DFT results

Si-terminated NbSi<sub>2</sub>(10-12) with an adsorbed C atom by optB88-vdW//rev-vdW-DF2 (remark: the same calculation in rev-vdW-DF2 missed its lab check) => formation energy (against CH4(g) and H2(g)) 1.73 eV
H interstitial in 1:3:2 (In:Ga:Zn) amorphous In-Ga-Zn oxide, average for 3 sites where 1 Ga and 2 Zn surround the hydroxyl oxygen, Fermi energy at the conduction band edge, chemical potential set by ½H<sub>2</sub> by DFT-HSE06 (remark: a learned potential made the glass; not checked against measurements) => formation energy (charge +1) -0.28 eV
a Ge vacancy near the interface of SiO2 on relaxed Si0.75Ge0.25(001), 7.9 Å into the Si0.75Ge0.25 from interface 1, at a site bonded to 1 Ge + 3 Si, Fermi level at the VBM of Si0.75Ge0.25, against Ge by HISS (remark: one site in one model; not converged with the cell's size; not checked against measurements) => formation energy (charge -2) 6.27 eV
atomic C coadsorbed with 3.9 preadsorbed CO per nm² on Ir(111), A = 1.03 nm² by RPBE//rev-vdW-DF2 (remark: the same calculation in rev-vdW-DF2 missed its lab check on clean surfaces) => formation energy (against CH4(g) and H2(g)) 1.98 eV, change in adsorption energy from the clean surface (positive if weaker) 0.24 eV